Calculated properties

| Compound | Space group | Case | Method | Electronic density of states near the Fermi level (within about 0.4 eV) [states/eV per atom] |
|---|---|---|---|---|
| Pd3In2S2 | R-3m | neutral In vacancy (6-fold site), 28-atom cell | DFT (LDA) | 0.445 |